Relaxed structures from a DFT study of Cr on La's site in La2O3 (P-3m1)

They can include metastable forms, forms that only their symmetry keeps from distorting, and reference structures, such as a clean host or a free molecule. Many lattices were held, and may come from another functional. Learned potentials proposed many of the starting structures, and made any amorphous part.

A supercell with the defect (1 Cr, 47 La and 72 O atoms, net moment 3 μB), relaxed in HSE06:
120
Lattice="0 13.6321 0 11.8057 -6.816 0 0 -6.816 -12.254" pbc="T T T"
O 7.865 -6.832 -12.236
O 1.964 -3.087 -12.195
O 11.533 -0.137 -12.191
O 3.937 -0.013 -12.249
O 5.915 3.399 -12.233
O 4.223 -6.978 -12.135
La 3.939 -4.563 -10.775
La 0.002 -4.542 -10.787
La 11.775 -4.51 -10.753
La 1.971 -1.134 -10.753
La 1.982 5.699 -10.791
La 5.91 -7.958 -10.728
La 9.848 -7.946 -10.749
La 7.858 -4.571 -10.737
La 5.879 -1.135 -10.742
La 9.83 -1.129 -10.746
La 3.968 2.289 -10.745
La 7.876 2.252 -10.735
O 1.963 -5.668 -10.15
O 7.928 -9.129 -10.085
O 11.782 -9.091 -10.073
O 9.834 -5.676 -10.098
O 3.957 -2.292 -10.06
O 7.814 -2.309 -10.103
O 5.909 1.127 -10.084
O 1.962 1.214 -10.13
O 9.838 1.164 -10.053
O 0.02 4.546 -10.071
O 3.915 4.522 -10.055
O 5.91 -5.659 -10.034
O 5.918 -7.963 -8.256
O 9.829 -7.943 -8.31
O 3.923 -4.563 -8.295
O 0.012 -4.546 -8.316
O 7.871 -4.548 -8.283
O 11.787 -4.533 -8.311
O 1.973 -1.113 -8.292
O 5.903 -1.135 -8.292
O 9.817 -1.134 -8.275
O 3.948 2.261 -8.3
O 7.869 2.265 -8.273
O 1.971 5.714 -8.332
La 11.799 -9.085 -7.672
La 9.835 -5.688 -7.654
La 3.936 -2.288 -7.668
La 7.86 -2.283 -7.656
La 1.955 1.163 -7.701
La 3.916 4.549 -7.662
La 0.015 4.569 -7.676
La 1.957 7.956 -7.665
La 5.898 -5.682 -7.637
La 5.909 1.128 -7.645
La 9.856 1.145 -7.648
La 7.888 4.537 -7.648
O 11.78 -6.801 -6.156
O 1.961 3.435 -6.186
O 7.906 -6.813 -6.094
O 1.963 -3.367 -6.118
O 5.884 -3.405 -6.111
O 9.852 -3.428 -6.103
O 3.934 0.016 -6.108
O 7.835 0 -6.075
O 5.873 3.365 -6.086
O 9.877 3.438 -6.12
O 0.017 6.82 -6.13
O 3.912 6.783 -6.089
La 11.745 -4.503 -4.708
La 1.984 -1.14 -4.702
La 3.96 2.263 -4.689
La 9.834 -7.947 -4.619
La 7.872 -4.564 -4.591
La 3.937 -4.528 -4.586
La 5.913 -1.142 -4.616
La 9.84 -1.13 -4.598
La 7.848 2.253 -4.584
La 1.973 5.698 -4.62
La 5.879 5.658 -4.588
La 0 9.126 -4.588
O 1.921 1.169 -4.095
O 7.885 -2.288 -3.958
O -0.001 4.527 -3.955
O 7.857 4.53 -3.96
O 1.962 7.981 -3.952
O 9.867 -5.659 -3.939
O 3.896 -2.25 -3.945
O 5.863 1.149 -3.927
O 9.845 1.147 -3.949
O 3.923 4.475 -3.929
O 5.893 7.937 -3.945
O 0.059 11.41 -3.931
O 7.884 -4.565 -2.159
O 5.931 -1.159 -2.214
O 9.853 -1.142 -2.166
O 2.032 -0.752 -2.171
Cr 1.916 1.17 -2.23
O 3.636 2.03 -2.162
O 0.24 2.148 -2.191
O 7.843 2.254 -2.151
O 5.872 5.649 -2.156
O 1.973 5.716 -2.22
O 9.814 5.668 -2.22
O 0.001 9.138 -2.156
O 3.935 9.12 -2.15
La 9.9 -5.702 -1.513
La 7.883 -2.286 -1.528
La 3.921 -2.183 -1.514
La 5.821 1.094 -1.504
La 9.844 1.143 -1.519
La 0.053 4.517 -1.52
La 3.862 4.474 -1.51
La 7.865 4.535 -1.533
La 5.897 7.939 -1.515
La 1.962 7.972 -1.529
La 0.026 11.464 -1.513
O 9.95 -3.474 -0.075
O 5.752 3.31 -0.074
O 1.965 10.417 -0.098
O 9.841 3.424 0
O 0.001 6.822 -0.026
O 7.875 6.804 -0.001
